We ran r2SCAN meta-GGA on Mg5Sn2 in Cmcm and found that its reflectance (λ = 450 nm) is 71 %, its reflectance (λ = 550 nm) is 67 %, its reflectance (λ = 633 nm) is 64 % and its reflectance (λ = 650 nm) is 63 %.
When SrRh3 in R-3m is calculated with r2SCAN meta-GGA, the Rh 4d orbital occupancy per atom is 8.4 and the DOS-weighted average of E − EF over occupied Rh 4d states is -2.21 eV.